a film of cubic TaN(100) on cubic Sc4C3(100) was studied in r2SCAN+rVV10, where its potential step due to the interface dipole equals -0.17 eV.
Ba4AgIn2 (I4/mmm, tetragonal) was studied in r2SCAN, where its total DOS at the Fermi energy equals 0.79 per eV per atom and its Sommerfeld parameter γ from the bare DOS at EF equals 13.09 mJ/(mol K²).
C20H8CoN6S8 (P-1) was studied in r2SCAN+rVV10 shifted to the HSE06 gap, where its ideal solar conversion efficiency of a 0.5 micron thick PV cell without phonon-assisted absorption equals 24.8 %.
The 193Ir Mössbauer spectrum of La2Ni4IrSb3 (P-4m2) was studied in r2SCAN, where its ΔEQ(Ir) equals 1.23 mm/s, its Vzz at the Ir nucleus equals 7.96 ×10²¹ V/m² and its EFG asymmetry (Ir) equals 0.00.
Cr3Ni2Rh3 (Immm, orthorhombic) was studied in r2SCAN with spin–orbit coupling, where its MAE density equals 0.63 MJ/m³ and its magnetic anisotropy energy (MAE) equals 0.13 meV per magnetic atom.
La2MnPt4Sb3 (P-4m2) was studied in r2SCAN, where its EFG asymmetry (La) equals 0.07.
Within r2SCAN, Ti2AuSi2 (P4/mbm, tetragonal) is found to have a Vzz at the Au nucleus of -4.36 ×10²¹ V/m² and an EFG asymmetry (Au) of 0.00.
SrYAgSe3 (Cmcm) was studied in HSE06 with spin–orbit coupling, where its intrinsic thermopower at 900 K with a scattering rate proportional to the density of states equals -319 μV K⁻¹.
TlHgNbBr6 (P-31c) was studied in r2SCAN+rVV10, where its Vzz at the Hg nucleus equals 2.68 ×10²¹ V/m², its EFG asymmetry (Hg) equals 0.00, its magnitude of e²qQ/h at the Hg site equals 25.1 MHz and its position of the highest-frequency peak in the mercury NQR spectrum equals 12.5 MHz.
C15 HfCo2 (Fd-3m, cubic) was studied in r2SCAN, where its spin wave stiffness D equals 447 meV Å² and its A_exch equals 8.9 pJ/m.
Within r2SCAN+rVV10, CsAu2SbSe4 (I222, orthorhombic) is found to have a Vzz at the Au nucleus of -43.8 ×10²¹ V/m² and an EFG asymmetry (Au) of 0.25.
A K-on-Ba substitution (K_Ba) in BaAg2MgV2O8 (P-3, trigonal) (in equilibrium with the phases into which the crystal would decompose) was studied in r2SCAN with HSE06 band edges (remark: further charges may be stable), where its formation energy for EF in the middle of the band gap equals -0.23 eV.
Within r2SCAN, Mn3WO6 (R3) is found to have a θCW of -311 K.
Within r2SCAN, a neutral Pd vacancy (V_Pd) in pentlandite-type Co8PdS8 (Pd-rich) (remark: ends as Co on Pd's site beside a vacancy of Co) is found to have a change in total magnetic moment of 0.1 Bohr magnetons.
C9H5N (P-1, triclinic) was studied in r2SCAN+rVV10 shifted to the HSE06 gap, where its Abbe number equals 12.
Sc2NiPt2Cu (Ibam) was studied in r2SCAN, where its Vzz at the Pt nucleus equals -17.9 ×10²¹ V/m² and its EFG asymmetry (Pt) equals 0.13.
Within r2SCAN, LaRhTeO6 (P-31c, trigonal) is found to have an effective mass of the electron polaron of 14 m0 and a hole polaron coupling constant (Froehlich alpha) of 8.00.
Within r2SCAN, amorphous Ca2Nb2O7 on Si (remark: a learned potential made the glass; this method failed its lab check) is found to have a density of the insulating layer of 3.758 g/cm^3 and a high-frequency dielectric constant of the insulator of 3.582.
Within r2SCAN+rVV10, Np2OF8 (Immm, orthorhombic) is found to have a mean Bader charge on neptunium atoms of 2.99 e, a mean Bader charge on oxygen atoms of -0.97 e and a mean Bader charge on fluorine atoms of -0.63 e.
Within r2SCAN, recoil-free γ-ray resonance absorption by iridium-193 in Nb2Ru5Ir (Pbam, orthorhombic) is found to have a ΔEQ(Ir) of -0.69 mm/s, a Vzz at the Ir nucleus of -4.41 ×10²¹ V/m² and an EFG asymmetry (Ir) of 0.32.
the Ti(0001)–LiTaO3(11−20) (lithium niobate type) interface was studied in r2SCAN+rVV10 (remark: this method failed its lab check), where its ideal work of separation equals 2.89 J m-2, its work of adhesion (capped at twice the metal surface energy) equals 2.89 J m-2 and its wetting angle equals 78 °.
Within a learned potential, amorphous Ge0.08Si0.08Sb0.17Se0.67 is found to have a MCN of 2.519.
Within r2SCAN with HSE06 band edges, a Nb-on-Ti substitution (Nb_Ti) in alpha-Y2TiO5 (in the growth that favours it most) is found to have a formation energy at the VBM for charge state +1 of -3.39 eV, a formation energy at the VBM for charge state 0 of 0.96 eV and a formation energy at the VBM for charge state -1 of 5.91 eV.
Within HSE06, Te vacancy in rock-salt PbTe (Fm-3m) (remark: further charges may be stable) is found to have a (2+/0) thermodynamic transition level above the valence band edge of 0.87 eV and a (2+/0) thermodynamic transition level below the conduction band edge of 0.28 eV.